{"formula": "InGaZnO4 (amorphous, low density, 5.53 g/cm³)", "case": "O atom (bonded to 1 In, 1 Ga and 1 Zn; 2.84 Å from the defect) at an O vacancy holding one H (charge +1; as H on metal; the missing O was bonded to 3 In and 1 Ga; nearest metals Ga at 1.9 Å, In at 2.5 Å, In at 2.5 Å, In at 2.6 Å and Ga at 3.3 Å)", "xc": "LAK on r2SCAN geometries", "remark": "such values missed their lab check; a learned potential made the glass", "NQCC C_Q for ¹⁷O [MHz]": 4.61}
{"formula": "PdSn4", "sg": "#68", "case": "r2SCAN-optimized geometry with lattice parameters c < a < b", "xc": "HSE06", "mean Fermi velocity vF [×10⁵ m/s]": 9.07}
{"formula": "reaction RuCp2* → Ru(cyclo[CCHCHCHCH])(Cp)* + H* on Ru(0001) precovered with 10.1 H per nm²", "case": "simulation cell of 1.59 nm² in the surface plane", "xc": "rev-vdW-DF2", "remark": "this method missed its lab check on clean surfaces' barriers; the search may have missed a lower arrangement of the layer; any barrier to entering the layer is left out", "energy of the activated complex relative to the reactant in the gas phase [eV]": -0.77}
{"formula": "amorphous oxide with a metal composition of In:Ga:Zn = 1:2:1", "case": "Zn atom (neighbours O at 1.90, 1.91 and 2.17 Å; H at 1.70 Å; nearest metal In at 3.11 Å; 1.7 Å from the defect) at an O vacancy holding two H (charge +2; as one H on metal and a hydroxyl; the missing O was bonded to 1 In, 2 Ga and 1 Zn; nearest metals Zn at 1.8 Å, In at 2.0 Å, Ga at 2.4 Å, Ga at 2.8 Å and Ga at 3.2 Å)", "xc": "HSE06 ΔSCF on r2SCAN geometries", "remark": "not checked against measurements; a learned potential made the glass; includes a lasting rearrangement of the glass; without the cell's charged background, about 0.2 eV higher per unit of positive charge", "Zn 2p core-level binding energy shift relative to the Zn average in the defect-free film [eV]": 0.31}